DFT results

1. α-aluminum(III) oxide [R3̄c], vacant O site paired with a vacant O site (VO–VO), charge -1, spin 1/2, about Ci symmetry, nucleus: Al with 5 O at 1.88 to 2.01 Å, 2.82 Å from the atom with the most spin, mean of 2 alike: DD-PBE0 on HSE06 geometries (remark: the isotropic part lacks core polarization) ²⁷Al isotropic hyperfine coupling constant 450 MHz, ²⁷Al anisotropic hyperfine constant b (A∥ = a + 2b) 14.7 MHz
2. aluminium nitride (AlN), C substituting for N (CN), charge 0, spin 1/2, about Cs symmetry, nucleus: Al with 3 N at 1.87 to 1.92 Å and 1 C at 1.95 Å, 1.95 Å from the atom with the most spin, mean of 2 alike: DD-PBE0 on HSE06 geometries (remark: the isotropic part lacks core polarization) ²⁷Al isotropic hyperfine coupling constant -6.10 MHz, ²⁷Al anisotropic hyperfine constant b (A∥ = a + 2b) 5.62 MHz
3. elemental silicon (Si), substitutional Al impurity paired with a Cr interstitial (Al_{Si}–Crᵢ), charge +1, spin 2, about Cs symmetry, nucleus: Al with 4 Si at 2.36 to 2.55 Å and 1 Cr at 2.48 Å, part of the defect, 2.48 Å from the atom with the most spin: PBEsol on HSE06 geometries (remark: the isotropic part lacks core polarization) ²⁷Al isotropic hyperfine coupling constant -4.86 MHz, ²⁷Al anisotropic hyperfine constant b (A∥ = a + 2b) -2.02 MHz